Compound  Case  Method  Remark  Thermochemical onset at 0 K [eV]
gas-phase dissociative ionization e⁻ + ZrMeF2 → ZrF2 + CH3⁺ + 2 e⁻  -  r²SCAN-D4//ωB97X-D3(BJ)  not checked against measurements; a ground state's spin is unsure  13.19
gas-phase ion-pair formation e⁻ + Me2S2 → CH3SSCH2⁺ (rearranged) + H⁻ + e⁻  parent molecule: dimethyl disulfide  B2GP-PLYP-D3(BJ)//ωB97X-D3(BJ)  not checked against measurements  10.25
the gas-phase dissociative ionization e⁻ + CHI3 → CHI2⁺ + I + 2 e⁻  -  r²SCAN-D4//ωB97X-D3(BJ)  -  9.49
gas-phase dissociative ionization e⁻ + BH2(NHMe) → BH(NHMe) + H⁺ + 2 e⁻  -  ωB97M-V//ωB97X-D3(BJ)  not checked against measurements  18.02
gas-phase dissociative ionization e⁻ + SiMe2(OEt)2 → SiMe(OEt)2 + CH3⁺ + 2 e⁻  -  r²SCAN-D4//ωB97X-D3(BJ)  not checked against measurements  13.88
gas-phase dissociative ionization e⁻ + nPrNH2 → CH3CH2CHNH2⁺ + H + 2 e⁻  parent molecule: propylamine  CCSD(T)//ωB97X-D3(BJ)  -  9.45
the gas-phase ion-pair formation e⁻ + RhCp(CNMe) → RhCp⁺ + CNMe⁻ (as loosely held pieces) + e⁻  CNMe: methyl isocyanide  PBE0-D3(BJ)//ωB97X-D3(BJ)  not checked against measurements; a ground state's spin is unsure  8.85
the gas-phase dissociative electron attachment e⁻ + GaF3(NCMe) → GaF2(NCMe)⁻ (as loosely held pieces) + F  NCMe: acetonitrile  PBE0-D3(BJ)//ωB97X-D3(BJ)  not checked against measurements  2.65
the gas-phase dissociative ionization e⁻ + Y(OH)2 → Y(OH)⁺ + OH + 2 e⁻  -  PBE0-D3(BJ)//ωB97X-D3(BJ)  not checked against measurements  10.99
gas-phase dissociative ionization e⁻ + c-C4F8O → C4F7O⁺ (SMILES F[C]1OC(F)(F)C(F)(F)C1(F)F) + F + 2 e⁻  parent molecule: octafluorotetrahydrofuran  r²SCAN-D4//ωB97X-D3(BJ)  -  13.32
H⁻ formation from gaseous InH2(OH) by electron-induced ion-pair dissociation, leaving InH(OH)⁺  -  r²SCAN-D4//ωB97X-D3(BJ)  not checked against measurements  9.34
the gas-phase dissociative electron attachment e⁻ + MoO2Cl(NH2) → MoO2(NH2) + Cl⁻  -  ωB97M-V//ωB97X-D3(BJ)  not checked against measurements  0.61
gas-phase dissociative electron attachment e⁻ + SnMe3(CH2tBu) → SnMe2(CH2tBu)⁻ + CH3  -  r²SCAN-D4//ωB97X-D3(BJ)  not checked against measurements  1.05
reaction Ru(O2CH)2(g) + e⁻ → Ru(O2CH)⁺(g) + O2CH(g) + 2e⁻  -  r²SCAN-D4//ωB97X-D3(BJ)  not checked against measurements  12.15
gas-phase ion-pair formation e⁻ + GePhCl3 → GeCl3⁻ + Ph⁺ + e⁻  -  B2GP-PLYP-D3(BJ)//ωB97X-D3(BJ)  not checked against measurements  8.21
gas-phase ion-pair formation e⁻ + Hf(NMe2)2 → Hf(NMe2)⁺ + NMe2⁻ + e⁻  -  r²SCAN-D4//ωB97X-D3(BJ)  not checked against measurements  9.17
gas-phase ion-pair formation e⁻ + ZnEt(tBu) → Zn(tBu)⁺ + C2H5⁻ + e⁻  -  ωB97M-V//ωB97X-D3(BJ)  not checked against measurements  9.54
gas-phase dissociative electron attachment e⁻ + Si(NMe2)3(NEtMe) → Si(NMe2)3⁻ + NEtMe  -  B2GP-PLYP-D3(BJ)//ωB97X-D3(BJ)  not checked against measurements  3.27
gas-phase dissociative ionization e⁻ + Hf(NEtMe) → Hf + NEtMe⁺ (rearranged) + 2 e⁻  -  B2GP-PLYP-D3(BJ)//ωB97X-D3(BJ)  not checked against measurements; an atom's spin-orbit lowering may be too small  9.17
dissociative ionization of gas-phase CHF2 by electron impact to give CF2⁺ + H + 2e⁻  -  r²SCAN-D4//ωB97X-D3(BJ)  not checked against measurements  13.98
the gas-phase dissociative ionization e⁻ + ZrCl2(OtBu) → ZrCl2⁺ + OtBu + 2 e⁻  -  PBE0-D3(BJ)//ωB97X-D3(BJ)  not checked against measurements  12.47
gas-phase dissociative ionization e⁻ + SbH2Et → SbHEt + H⁺ + 2 e⁻  -  PBE0-D3(BJ)//ωB97X-D3(BJ)  not checked against measurements  16.36
process AsO2I(g) + e⁻ → AsOI(g) + O⁺(g) + 2e⁻  -  ωB97M-V//ωB97X-D3(BJ)  not checked against measurements  16.65
gas-phase ion-pair formation e⁻ + Sn(allyl)Me3 → Sn(allyl)Me2⁺ + CH3⁻ + e⁻  -  r²SCAN-D4//ωB97X-D3(BJ)  not checked against measurements  8.92